Calculated properties

Q: What does r2SCAN+D3(BJ)-ATM give for Ti4Si3Ge (P2/m)?
A: The density of states within about 0.4 eV of the Fermi level is 0.526 states/eV per atom.

Q: What does r2SCAN meta-GGA give for the neutral point defect Ge(i) in Ge4Sc3 (Cmcm) (42-atom host supercell)?
A: The density of states within about 0.4 eV of the Fermi level is 0.340 states/eV per atom.

Task: estimate the PBEsol+DMFT result for Cd substituting for Ti in InCoTiS3 (P21/m) (1 in 6).
Answer: largest lasting moment of a d shell in the paramagnet 0.647 μB and largest instantaneous moment of a d shell 1.557 μB

Task: estimate the r2SCAN meta-GGA result for the point defect Nb(Cr) in Co3Cr (Pm-3m) (1 in every 8 substituted) (remark: doubtful).
Answer: density of states within about 0.4 eV of the Fermi level 0.956 states/eV per atom, spin polarisation near the Fermi level -12.95 %, net spin moment of the cell 38.94 μB and largest spin moment on one atom 2.990 μB

Task: estimate the r2SCAN meta-GGA result for the point defect Pb(In) in InMg7 (Fm-3m) (1 in every 8 substituted) (remark: doubtful).
Answer: substitution energy 0.12 eV

Task: estimate the r2SCAN+SOC result for Y3Au2Ga (P4/mmm) (remark: doubtful: it includes the strain energy of another functional's geometry).
Answer: formation energy -0.87 eV/atom

Task: estimate the PBEsol+D3(BJ) result for a sheet of GeInTe (R-3m) (1L).
Answer: ionization energy 5.15 eV

Task: estimate the HSE06 hybrid DFT result for the AgGaS4Zn2(100) surface (I-42m) (thickness t = 5.5 Å).
Answer: computed band gap 2.62 eV